First-principles data

formula, system, theory, remark, isotropic component of the ⁶⁹Ga hyperfine coupling tensor [MHz], principal ⁶⁹Ga hyperfine coupling constant of smallest magnitude [MHz], principal ⁶⁹Ga HFCC (middle in magnitude) [MHz], ⁶⁹Ga hyperfine principal value (largest in magnitude) [MHz]
amorphous InGaZnO4 generated with a cooling rate of 3 K/ps, "Ga atom (neighbours O at 1.83, 1.86 and 1.86 Å; nearest metal Zn at 2.88 Å; 1.87 Å from the defect) with the most spin in its sphere at an O vacancy (charge +1; the missing O was bonded to 1 In, 1 Ga and 2 Zn; nearest metals Ga at 1.9 Å, Zn at 2.0 Å, Zn at 2.3 Å, In at 2.5 Å and Zn at 3.0 Å)", HSE06 on r2SCAN geometries, not checked against measurements; a learned potential made the glass; this method's Ga and In couplings were 30 to 70% too small in two measured radicals; the isotropic part lacks core polarization; this form is never the stable one in HSE06, 1372, 1313, 1317, 1485
Ga2O3 in the amorphous phase, "Ga atom (neighbours O at 1.78, 1.85, 1.89, 1.91 and 2.32 Å; nearest metal Ga at 2.92 Å; 4.92 Å from the defect) at an O vacancy (charge +1; the missing O was bonded to 3 Ga; nearest metals Ga at 1.9 Å, Ga at 2.4 Å, Ga at 3.0 Å, Ga at 3.2 Å and Ga at 3.7 Å)", LAK on r2SCAN geometries, not checked against measurements; a learned potential made the glass; the isotropic part lacks core polarization; this form is never the stable one in HSE06, 22.0, 20.8, 21.4, 23.9